Y2Ni2In [Cmmm, orthorhombic], r²SCAN meta-GGA geometry, axes labelled b, a, c from longest to shortest / r2SCAN + Boltzmann transport with a constant mean free path (remark: this method missed its lab check; a component's sign depends on the scattering that is assumed; the bands' parts of the mean Hall coefficient nearly cancel, so unequal scattering could change even its sign; so anisotropic that a polycrystal's value can lie far from the mean) / ordinary Hall coefficient for B ∥ a and ωcτ ≪ 1 at 295 K (RH < 0 for electrons) -2.80 ×10⁻¹⁰ m³/C / ordinary RH at 295 K (H ∥ b, low-field limit, negative if electron-like) 0.271 ×10⁻¹⁰ m³/C / ordinary Hall coefficient R0 in the low-field limit (T = 295 K, H ∥ c, negative for electrons) 0.422 ×10⁻¹⁰ m³/C / ordinary Hall coefficient R0 in the weak-field limit at 295 K, averaged over directions (negative for electron-like carriers) -0.702 ×10⁻¹⁰ m³/C
outward diffusion of O at the ferromagnetic Co(0001) surface, 2.1 O atoms/nm², from the lowest-energy site at a depth of 2.15–4.3 Å to the lowest-energy site within 2.15 Å below the surface / BEEF-vdW on rescaled rev-vdW-DF2 geometries / overall classical barrier height (ZPE excluded) 1.62 eV
Cl substituting for Al at the coincidence interface of Al-terminated θ-CuAl2(001) with two sheets of graphene, one solute atom in 1.08 nm², cells matched 3:20 at the surfaces, in-plane twist 15°, graphene strains 3.5% and -0.4% / r2SCAN+rVV10 (remark: the same calculation in r2SCAN missed its lab check; an idealized interface, with no sites tried inside the graphene) / ΔW_sep per solute atom (Rice-Wang), solute on the CuAl2 fracture surface, negative for embrittlement -0.99 eV / change in work of separation per unit area, solute on the CuAl2 fracture surface -0.15 J/m^2
one Cu atom on free-standing monolayer 1H-TaS2 with one Ta vacancy / RPBE on rev-vdW-DF2 geometries (remark: not checked against measurements; leaving the opening costs more) / out-of-plane migration barrier through the layer, starting at the deepest site 0.73 eV
SiO2 on Si0.75Ge0.25(001) strained to Si, Si dangling bond (backed by two Si and one Ge, a model of the Pb1 centre) near the interface, 1.0 Å into the Si0.75Ge0.25 from interface 1, total charge 0, reaction: Si• + HF → Si-F + H / LC-ωPBE (remark: one path at one site in one model; a route with other bond changes is lower; an end point may not be fully relaxed; more than one step, with one saddle converged; not checked against measurements) / reverse barrier 1.65 eV
amorphous InGaZnO4, Ga atom (bonded to 4 O; 3.84 Å from the defect) at interstitial H (charge +1; as a hydroxyl; nearest metals Ga at 2.4 Å, Zn at 2.5 Å, In at 2.7 Å, Ga at 2.8 Å and In at 3.1 Å) / HSE06 on r2SCAN geometries (remark: such values missed their lab check; a learned potential made the glass) / ⁷¹Ga C_Q -17.2 MHz
amorphous HfO2 with 6.7 OH per nm², reaction SiMe2(nBu)(NMe2) → SiMe2(nBu)* + NMe2* (SiMe2(nBu)(NMe2) = butyl(dimethylamino)dimethylsilane), 1.19 nm² cell / rev-vdW-DF2//r2SCAN+rVV10 (remark: r2SCAN+rVV10 missed its lab check on barriers; a lower path may exist; one patch of a glass that a learned potential made) / energy of the transition state with respect to the separated reactants 0.58 eV
Ge-H oxidation of GeF3-H by HO2⁻(aq), stepwise oxidation mechanism, 3 additional explicit waters, etchant concentration 1 mol/L / DLPNO-CCSD(T)/CBS//B3LYP-D4 plus ωB97M-V/SMD solvation (remark: this method missed its lab check) / Gibbs energy ΔG of the 2-fold H-transfer transition state TS4 referenced to the separate reactants at 25 °C 13.4 kJ/mol / ΔG_IM4 relative to the sum of the isolated reactants (adduct, T = 25 °C) 10.7 kJ/mol / Gibbs energy of the fifth transition state relative to the separated reactants (H-O forms, Ge-H breaks and O-O breaks, 25 °C) 51.1 kJ/mol / ΔG of the product complex vs. separated reactants (25 °C) -461.5 kJ/mol
O-adsorbed NiAl(110) (θ = 1.1 O/nm², initially adsorbate-free surface), removal of one surface atom as AlO(g), cell area 0.92 nm² / RPBE//r2SCAN+rVV10 (remark: not checked against measurements; an upper bound) / ΔE_rem (minimum over sites found, any ligands supplied by the surface) 5.52 eV
alpha-GeTe [R3m], interstitial Ti / DD-RSH-CAM / nearest-neighbor Ti-Te distance (charge state +2) 2.78 angstrom / nearest-neighbor Ti-Te distance (charge state +1) 2.74 angstrom / nearest-neighbor Ti-Ge distance (charge state 0) 2.80 angstrom
elementary step CHC* + * → CH* + C* on Mo(321) / RPBE//rev-vdW-DF2 / activation barrier relative to the adsorbed reactant 1.37 eV
gas-phase reaction MoOF3 + H2 → Mo(O)HF2 + HF / ωB97M-V//PBE0-D3(BJ) (remark: not checked against measurements) / reaction enthalpy at 298 K 65.4 kJ/mol / Gibbs free energy of reaction at 298 K and 1 bar 61 kJ/mol / Gibbs free energy of reaction at 500 K and 1 bar 57 kJ/mol / Gibbs free energy of reaction at 700 K and 1 bar 54 kJ/mol
tetragonal (P42/nmc) ZrO2 with Ga on 6.25% of the cation sites and compensating vacancies on 1.56% of the O sites, clamped to the polar phase's (001) plane at -1% biaxial strain, in its own lowest orientation, one quasi-random Zr30Ga2O63 cell / DFT-LDA (remark: not checked against measurements) / average ion-clamped dielectric constant ε∞ 5.48
5-layer stack of MoS2 in AbA CaC AbA BcB CaC stacking, site order: bottom to top, uppercase = anion / DFT-LDA (remark: not checked against measurements) / vdW gap d_vdW between layers 1 and 2 from the bottom (atomic plane to atomic plane) 2.891 angstrom / vdW gap d_vdW between layers 2 and 3 from the bottom (atomic plane to atomic plane) 2.900 angstrom / vdW gap d_vdW between layers 3 and 4 from the bottom (atomic plane to atomic plane) 2.898 angstrom / vdW gap d_vdW between layers 4 and 5 from the bottom (atomic plane to atomic plane) 2.890 angstrom
polar orthorhombic (Pca21) HfO2 with Y on 3.12% of the cation sites and Ta on 3.12% of the cation sites, stress-free, one quasi-random Hf30YTaO64 cell, lowest unconstrained path found for polarization reversal in 32 formula units / GGA-PBEsol (remark: not checked against measurements) / barrier height for polarization switching 57.4 meV per formula unit
gaseous In(NHMe), name: (methylamido)indium / binary-encounter-Bethe (BEB) theory on Hartree-Fock orbitals with an ωB97M-V threshold (remark: not checked against measurements) / 8 eV total electron ionisation (EI) cross-section 0.0306 Å² / 10 eV total electron ionisation (EI) cross-section 0.764 Å² / 12 eV total electron ionisation (EI) cross-section 1.60 Å² / 15 eV total electron ionisation (EI) cross-section 2.77 Å² / 20 eV total electron ionisation (EI) cross-section 4.82 Å² / 30 eV total electron ionisation (EI) cross-section 7.43 Å²
gaseous TiF4(NMe3) / PBE0-D3(BJ) / r(Ti-F) between the central atom and the ligand 1.768 angstrom / r(Ti-N) between the central atom and the ligand 2.322 angstrom / q_IAO of the central Ti 1.76 e / q(Ti) of the central atom from Bader analysis 2.48 e
gas-phase dissociative electron attachment e⁻ + Si(CH2SiMe3)Cl3 → Si(CH2SiMe3)Cl2 + Cl⁻ / r2SCAN-D4//ωB97X-D3(BJ) (remark: not checked against measurements) / 0 K thermochemical limit for the reaction 1.08 eV
α-quartz silicon(IV) oxide, P replacing Si paired with Ge replacing Si (P_Si–Ge_Si), charge 0, spin 1/2, about C1 symmetry, nucleus: Ge with 4 O at 1.78 to 2.12 Å, part of the defect and with the most spin / HSE (remark: this charge is never the stable one; the isotropic part lacks core polarization) / principal HFCC A(⁷³Ge), smallest in magnitude -861 MHz / germanium-73 hyperfine tensor eigenvalue with the middle absolute value -863 MHz / largest-magnitude principal value of the ⁷³Ge hyperfine tensor -909 MHz
solid Hf(C4H9Se)2(C5H5)2 (C4H9Se has SMILES CC(C)(C)[Se-]), molecular crystal, space group P41212, 4 formula units per primitive cell, hypothetical packing copied from the Zr analogue / rev-vdW-DF2 / mass per unit volume 2.013 g/cm³ / lattice constant a 9.986 Å / lattice constant c 19.222 Å / lowest optical phonon frequency ω_opt(Γ) 14 cm-1
Ru(0001) surface with a 1/4 ML p(2×2) oxygen adlayer in hcp hollow sites, C atom (in C9H9O3Ru; bonded to 2 H, C and Ru; C-C 1.42 Å, C-Ru 2.25 Å) of the adsorbed product of the step Ru(dmbd)(CO)3 → C9H9O3Ru* + H* (Ru(dmbd)(CO)3 dissociates at a C-H bond of one of the diene's methyls; dmbd = 2,3-dimethylbutadiene), adsorbate coverage of 0.99 per nm² / r2SCAN+rVV10 (remark: the product may have lower forms) / shortest C–H bond length 1.08 angstrom / longest C-H bond distance 1.09 angstrom / height along the surface normal, measured from the adsorbate-free slab's topmost heavy atom 3.3 angstrom
gaseous GeH(NH2), name: amidohydridogermanium / ωB97M-V//ωB97X-D3(BJ) / contribution of germanium 4p atomic orbitals to the molecular orbital holding the excess electron in the relaxed anion 88 % / contribution of nitrogen 2p atomic orbitals to the molecular orbital holding the excess electron in the relaxed anion 8 % / RMS radius of the excess-electron orbital in the relaxed anion 2.2 angstrom
amorphous 5:1:3 indium-gallium-zinc oxide, O vacancy (charge +1; the missing O was bonded to 3 In and 1 Zn; nearest metals Zn at 1.8 Å, In at 2.2 Å, In at 2.3 Å, In at 2.5 Å and In at 3.6 Å) / HSE (remark: not checked against measurements; a learned potential made the glass; it may ionize in a larger cell) / ΔE vs. the mean of the q+1 and q−1 charge states (state q never stable if ΔE > 0) 0.25 eV
copper [Fm-3m, cubic], Ti-S pair (Ti on Cu's site and S on Cu's site), 108-site cell, d_pair = 4.54 Å, site-to-site distance 4.37 Å, 2 host neighbors in common / r²SCAN / change in total relaxation volume on association of the two defects 0.0 Å3 / largest displacement among the host lattice atoms 0.06 angstrom / partial charge on titanium from Bader analysis 1.39 e / closest Ti-Cu contact 2.55 angstrom / off-center displacement of Ti 0.03 angstrom / partial charge on sulfur from Bader analysis -0.75 e